Simulation summary

Compound	Case	Method	Remark	Binding energy referenced to interstitial hydrogen 7.1 Å inside the silicon (positive when bound, Fermi level at the silicon valence band edge) [eV]	Binding energy Eb vs. H_i located 7.1 Å into the Si (EF at mid-gap of Si, positive = bound) [eV]	Binding energy Eb vs. H_i located 7.1 Å into the Si (EF at the Si CBM, positive = bound) [eV]
copper substituting for silicon with added hydrogen close to the interface between SiO2 and Si(001)	Si side of interface 1, d = 3.6 Å	HSE06	one site in one model; not checked against measurements	1.47	1.77	1.59